{"formula": "Ag2CdSiTe4", "sg": "I-42m", "xc": "AFQMC on cohesion (against r2SCAN)", "correction by AFQMC to the cohesive energy [eV per atom]": 0.06}